Computed values

We ran r²SCAN+rVV10 on rescaled rev-vdW-DF2 geometries on O in place of one Si atom 2.7 Å below the Si-terminated IrSi(011) surface (axes b < a < c, O relaxes off the site) (remark: the same calculation in rev-vdW-DF2 missed its lab check on pure metals) and found that its substitution energy (O taken from gaseous H2O minus H2, Si returned to solid Si) is 5.30 eV and its segregation energy (from the like site 4.5 Å deep, negative if this site is favored) is 0.27 eV.